Cr2MoO6 [P4_2/mnm] (at 300 K) was studied in r²SCAN+U, where its 50% thermal conductivity accumulation frequency equals 94 1/cm and its 90% thermal conductivity accumulation frequency equals 254 1/cm. Within DFT-r2SCAN, CaTi2O5 [Pmmn] (at 300 K) is found to have a 50% thermal conductivity accumulation frequency of 104 1/cm and a 90% thermal conductivity accumulation frequency of 400 1/cm.